Calculated properties

I2Pt [#84]; r2SCAN+rVV10; volume: 34.3 Å³ per atom
BaLi2O7Ta2 [#139]; DFT (r2SCAN); volume: 12.0 Å³ per atom